Calculated properties

Compound; Symmetry; Method; Lowest optical phonon at the zone centre (negative if imaginary) [cm⁻¹]
Hg₃SnS₂Te₂; P4/mmm, tetragonal; PET-OMat-S (machine-learned potential); -122.6